Simulation summary

Formula & Symmetry & Case & lab value & Theory & Result \\
\hline
Pd$_{3}$Ca$_{2}$SrO$_{6}$ & Cmmm & - & - & PBE & density 5.955 g/cm³; mean distance to the nearest neighbour 2.169 Å; lattice constant a 5.739 Å; lattice constant b 17.21 Å; lattice constant c 3.293 Å; mean distance from the Pd site to its 4 nearest neighbours 2.030 Å \\
ordered Al$_{1.5}$Ga$_{0.5}$S$_{3}$ & R3 & - & - & PBE & density 3.194 g/cm³; mean distance to the nearest neighbour 2.396 Å; lattice constant a 6.110 Å; lattice constant c 16.55 Å; mean distance from the S site to its 4 nearest neighbours 2.446 Å \\
GeTiO$_{4}$ & P-6m2 & - & - & PBEsol & density 2.227 g/cm³; mean distance to the nearest neighbour 1.761 Å; lattice constant a 5.808 Å; lattice constant c 9.418 Å; mean distance from the Ti site to its 4 nearest neighbours 1.799 Å \\
TiMg & R-3m & - & - & PBEsol & density 3.228 g/cm³; mean distance to the nearest neighbour 2.884 Å; lattice constant a 2.884 Å; lattice constant c 15.46 Å; mean distance from the Mg site to its 12 nearest neighbours 2.976 Å \\
CoNiCuIn & F-43m & - & - & PBEsol & density 9.587 g/cm³; mean distance to the nearest neighbour 2.553 Å; lattice constant a 5.897 Å; mean distance from the In site to its 8 nearest neighbours 2.553 Å \\
antifluorite sodium selenide & - & +2% uniaxial strain along [001] & unstrained Na2Se (Fm-3m): density 2.625 g/cm³ (283 K) & PBE & density 2.570 g/cm³; mean distance to the nearest neighbour 2.971 Å; shortest distance from Se to its first shell of neighbours 2.971 Å; longest distance from Se to its first shell of neighbours 2.971 Å; mean transverse strain -0.476 % \\
CdCoO$_{3}$ & Pnma & - & - & PBE & density 7.029 g/cm³; mean distance to the nearest neighbour 1.983 Å; lattice constant a 5.293 Å; lattice constant b 7.436 Å; lattice constant c 5.266 Å; shortest distance from Co to another atom 1.923 Å \\
VSi$_{5}$C$_{6}$ & P3m1 & spins alternating (0001) planes & - & PBEsol & density 3.455 g/cm³; mean distance to the nearest neighbour 1.892 Å \\
BeZn2S2Se & P3m1 & - & - & PBEsol & density 4.216 g/cm³; mean distance to the nearest neighbour 2.259 Å; lattice constant a 3.735 Å; lattice constant c 9.223 Å; mean distance from the Be site to its 4 nearest neighbours 2.229 Å \\
WGa$_{3}$Sc$_{3}$O$_{12}$ & R3 & - & - & PBE & density 5.641 g/cm³; mean distance to the nearest neighbour 1.945 Å; lattice constant a 9.264 Å; lattice constant c 8.553 Å; mean distance from the Sc site to its 7 nearest neighbours 2.200 Å \\
Hf2Al3C4 & P63/mmc & - & - & r²SCAN & density 7.678 g/cm³; mean distance to the nearest neighbour 2.092 Å; lattice constant a 3.320 Å; lattice constant c 22.02 Å; mean distance from the Hf site to its 6 nearest neighbours 2.376 Å \\
gallium oxide & Cc & - & Ga2O3 (α, corundum, R-3c): density 6.4666 g/cm³ & LDA & density 4.796 g/cm³; mean distance to the nearest neighbour 1.835 Å; lattice constant a 9.463 Å; lattice constant b 5.833 Å; lattice constant c 5.202 Å; β of the conventional cell 115.3 ° \\
GaSc$_{2}$YN$_{4}$ & R3m & R3m order with 30% unlike pairs & - & PBE & density 5.324 g/cm³; mean distance to the nearest neighbour 2.261 Å; lattice constant a 3.247 Å; lattice constant c 62.42 Å \\
InAg$_{3}$ & Cmmm & - & - & PBEsol & density 9.929 g/cm³; mean distance to the nearest neighbour 2.812 Å; lattice constant a 3.209 Å; lattice constant b 4.828 Å; lattice constant c 9.465 Å; shortest distance from Ag to another atom 2.783 Å \\
Ti$_{2}$MgSrO$_{6}$ & P4mm & - & - & PBEsol & density 4.167 g/cm³; mean distance to the nearest neighbour 1.948 Å; lattice constant a 5.427 Å; lattice constant c 4.109 Å; mean distance from the Mg site to its 8 nearest neighbours 2.477 Å \\
Sr & Im-3m & - & density 2.52 g/cm³ (γ, bcc, high-temperature phase, actual measurement temperature unclear), a = 4.84 Å (BCC, above 557 C) & PBEsol & density 2.854 g/cm³; mean distance to the nearest neighbour 4.046 Å; lattice constant a 4.672 Å; mean distance from the Sr site to its 8 nearest neighbours 4.046 Å \\
AlNi$_{6}$Ru & P4/mmm & - & - & PBE & density 8.605 g/cm³; mean distance to the nearest neighbour 2.532 Å; lattice constant a 5.066 Å; lattice constant c 3.611 Å; mean distance from the Ru site to its 12 nearest neighbours 2.539 Å \\
Na4Ga4SSe7 & P3m1 & - & - & r2SCAN+D3(BJ) & density 3.869 g/cm³; mean distance to the nearest neighbour 2.666 Å; lattice constant a 3.770 Å; lattice constant c 33.32 Å; mean distance from the Na site to its 4 nearest neighbours 2.892 Å \\
zinc pyroarsenate & C2/m & - & - & PBE & density 4.744 g/cm³; mean distance to the nearest neighbour 1.777 Å; lattice constant a 6.782 Å; lattice constant b 8.603 Å; lattice constant c 4.874 Å; β of the conventional cell 104.9 ° \\
sodium hexafluoroarsenate & Fm-3m & - & - & PBEsol & density 2.592 g/cm³; mean distance to the nearest neighbour 1.836 Å; lattice constant a 8.158 Å; mean distance from the As site to its 6 nearest neighbours 1.768 Å \\
Sb2InP3 & P-6m2 & - & - & PBEsol & density 4.817 g/cm³; mean distance to the nearest neighbour 2.649 Å; lattice constant a 4.589 Å; lattice constant c 8.530 Å; mean distance from the In site to its 5 nearest neighbours 2.691 Å \\
ScAuSeTe & P3m1 & at 2 GPa & - & PBE & density 6.736 g/cm³; mean distance to the nearest neighbour 2.642 Å; mean distance from the Sc site to its 4 nearest neighbours 2.754 Å \\
Be$_{2}$CdN$_{2}$ & P-3m1 & - & - & PBEsol & density 5.938 g/cm³; mean distance to the nearest neighbour 1.918 Å; lattice constant a 3.014 Å; lattice constant c 5.634 Å; mean distance from the Cd site to its 6 nearest neighbours 2.449 Å \\
NbW & Cmmm & - & - & LDA & density 14.21 g/cm³; mean distance to the nearest neighbour 2.754 Å; lattice constant a 3.187 Å; lattice constant b 4.493 Å; lattice constant c 4.517 Å; mean distance from the Nb site to its 8 nearest neighbours 2.759 Å \\